r²SCAN run on Ba3B2N4 [Pm-3m, no. 221] finished: E_f = -1.22 eV per atom
r²SCAN+rVV10 run on perovskite BaHfS3 finished: E_f = -2.16 eV per atom